crystal	space group	theory	calculated Eg [eV]
buetschliite (K₂Ca(CO₃)₂)	-	rVV10	4.25
KAg₂SbS₄	#121	r²SCAN	0.75